{"formula": "Al8C3N4", "sg": "R-3m", "case": "Sn substituting for Al (next to 1 C and 3 N), 1 in 24", "xc": "SevenNet-l3i5 (machine-learned potential)", "substitution energy [eV]": 2.3}
{"formula": "gamma-MoC", "case": "Hf_Mo, 1 in every 18 substituted", "xc": "r²SCAN", "remark": "doubtful", "substitution energy [eV]": 0.5}
{"formula": "EuBrI", "sg": "Pnma", "case": "S substituting for Br, 1 in 8", "xc": "r²SCAN", "substitution energy [eV]": 0.8}
{"formula": "CsLi2H6N3", "sg": "No. 63", "case": "P_N (5-fold site), 1 in every 12 substituted", "xc": "PBEsol+D3(BJ)", "remark": "doubtful: it includes the strain energy of another functional's geometry", "substitution energy [eV]": 1.2}
{"formula": "Ta3TeI7", "sg": "No. 186", "case": "Br_I (site 2 of 3), 1 in every 28 substituted", "xc": "rVV10", "substitution energy [eV]": -0.5}
{"formula": "TaNb2C2", "sg": "No. 166", "case": "Mo_Nb, 1 in every 14 substituted", "xc": "vdW-DF2", "remark": "doubtful: it includes the strain energy of another functional's geometry", "substitution energy [eV]": 0.9}
{"formula": "okayamalite (Ca2B2SiO7)", "case": "Cl_O (next to 2 B), 1 in every 28 substituted", "xc": "MACE-MPA-0 (machine-learned potential)", "substitution energy [eV]": 5.5}
{"formula": "CaZnHf2N4", "sg": "Cmcm", "case": "Li substituting for Zn, 1 in 4", "xc": "PET-OMAD-S+D3(BJ) (machine-learned potential)", "substitution energy [eV]": -0.8}
{"formula": "kesterite Ag2ZnGeSe4", "case": "Cl_Se, 1 in every 16 substituted", "xc": "r²SCAN", "substitution energy [eV]": 0.1}
{"formula": "Ti4N5", "sg": "No. 87", "case": "titanium-site vanadium, 1 in every 16 substituted", "xc": "HSE", "remark": "doubtful: it includes the strain energy of another functional's geometry", "substitution energy [eV]": 1.4}
{"formula": "Tl2TiFCl4", "sg": "No. 123", "case": "Se_Cl, 1 in every 16 substituted", "xc": "GGA-PBEsol", "substitution energy [eV]": 1.1}
{"formula": "Zr3TiN", "sg": "No. 166", "case": "O_N, 1 in every 7 substituted", "xc": "r²SCAN", "substitution energy [eV]": -2.1}
{"formula": "In4P3As", "sg": "No. 156", "case": "S_As (site 1 of 2), 1 in every 6 substituted", "xc": "r²SCAN", "substitution energy [eV]": 0.2}
{"formula": "Pb4S2SeTe", "sg": "No. 25", "case": "Sb_Te, 1 in every 4 substituted", "xc": "r²SCAN", "remark": "doubtful", "substitution energy [eV]": 1.2}
{"formula": "TiSn2PtS8", "sg": "No. 164", "case": "Bi_Sn, 1 in every 6 substituted", "xc": "LDA", "remark": "doubtful: it includes the strain energy of another functional's geometry", "substitution energy [eV]": 1.4}
{"formula": "TaMoFe4", "sg": "No. 216", "case": "Re_Mo, 1 in every 4 substituted", "xc": "SevenNet-0 (machine-learned potential)", "substitution energy [eV]": 0.1}
{"formula": "AlB2-type HfB2", "sg": "No. 191", "case": "Mo_Hf, 1 in every 8 substituted", "xc": "r2SCAN+SOC", "substitution energy [eV]": 2.4}
{"formula": "Ga3AlBAs5", "sg": "No. 8", "case": "Fe_Ga (site 2 of 3), 1 in every 15 substituted", "xc": "HSE", "remark": "doubtful: it includes the strain energy of another functional's geometry", "substitution energy [eV]": 1.4}
{"formula": "Ag2Cu", "sg": "P4/nmm", "case": "Pt substituting for Ag (13-fold site), 1 in 16", "xc": "GGA-PBEsol", "substitution energy [eV]": -0.4}
{"formula": "CdHg2STe2", "sg": "Cm", "case": "Mg substituting for Cd, 1 in 6", "xc": "r2SCAN+D3(BJ)+SOC", "remark": "doubtful: it includes the strain energy of another functional's geometry", "substitution energy [eV]": -1.3}
{"formula": "Ca3Cu3Zn8", "sg": "No. 12", "case": "Mg_Zn (5-fold site), 1 in every 16 substituted", "xc": "PET-OMat-S (machine-learned potential)", "substitution energy [eV]": 0.3}
{"formula": "GaAl3N2As2", "sg": "No. 6", "case": "Zn_Al (site 1 of 3), 1 in every 12 substituted", "xc": "GGA-PBEsol", "substitution energy [eV]": 0.9}
{"formula": "Yb2InGe2", "sg": "No. 127", "case": "Cd_In, 1 in every 6 substituted", "xc": "r2SCAN+SOC", "remark": "doubtful: it includes the strain energy of another functional's geometry", "substitution energy [eV]": 0.1}
{"formula": "MoN", "sg": "No. 159", "case": "Zr_Mo (site 1 of 2), 1 in every 16 substituted", "xc": "GGA-PBEsol", "substitution energy [eV]": -1.7}
{"formula": "VNbO4", "sg": "No. 51", "case": "Hf_V, 1 in every 4 substituted", "xc": "HSE", "remark": "doubtful: it includes the strain energy of another functional's geometry", "substitution energy [eV]": -2.0}
{"formula": "Pd5AuIn3", "sg": "No. 193", "case": "Cu_Pd (14-fold site), 1 in every 20 substituted", "xc": "PET-MAD-S 1.6 (machine-learned potential)", "substitution energy [eV]": 0.8}
{"formula": "SrAg2S2", "sg": "No. 164", "case": "Pb_Sr, 1 in every 9 substituted", "xc": "HSE", "substitution energy [eV]": 3.7}
{"formula": "In4Ga4As7Sb", "sg": "No. 6", "case": "Mg_In (site 4 of 4), 1 in every 8 substituted", "xc": "r2SCAN+SOC", "remark": "doubtful: it includes the strain energy of another functional's geometry", "substitution energy [eV]": -0.1}
{"formula": "Hf3Co3Ga", "sg": "No. 63", "case": "Sn_Ga, 1 in every 6 substituted", "xc": "PET-MAD-S 1.6 (machine-learned potential)", "substitution energy [eV]": 0.7}
{"formula": "MoIr3", "sg": "No. 194", "case": "Fe_Ir, 1 in every 18 substituted", "xc": "PET-OMat-S (machine-learned potential)", "substitution energy [eV]": 0.3}
{"formula": "PdNiF6", "sg": "No. 148", "case": "Pt_Ni, 1 in every 4 substituted", "xc": "r²SCAN", "remark": "doubtful", "substitution energy [eV]": 3.0}
{"formula": "Co2Al5", "sg": "No. 194", "case": "Hg_Al (next to 6 Al and 6 Co), 1 in every 20 substituted", "xc": "GGA-PBEsol", "substitution energy [eV]": 2.0}